First-principles data

According to ωB97M-V//ωB97X-D3(BJ), the gas-phase dissociation borazine⁺ → H5B3N3 (SMILES [B]1NBNBN1) + H⁺ (remark: not checked against measurements) has a reaction energy for dissociation at 0 K of 8.17 eV. According to ωB97M-V//ωB97X-D3(BJ), the unimolecular decomposition WHCl3⁻ → H + WCl3⁻ in vacuum (remark: not checked against measurements) has a reaction energy for dissociation at 0 K of 2.91 eV. According to ωB97M-V//ωB97X-D3(BJ), SiF2⁺ formation via neutral loss of NH3 from SiF2(NH3)⁺ in the gas phase (remark: not checked against measurements) has a reaction energy for dissociation at 0 K of 3.28 eV. At the ωB97M-V//ωB97X-D3(BJ) level, the gas-phase dissociation Se(SiMe3)F⁻ (rearranged) → Se(SiMe3) + F⁻ (remark: not checked against measurements) shows a reaction energy for dissociation at 0 K of 2.01 eV.